Calculated properties

compound  system  theory  remark  pKa at 25 °C
the aqueous equilibrium C4H6O5 ⇌ C4H5O5⁻ + H⁺  ligand, in any protonation state: L-malate  PBE0-D3(BJ)/SMD//B3LYP-D4 with 12 explicit outer waters  the method's mean absolute error on like measurements is 1.6 log units  4.3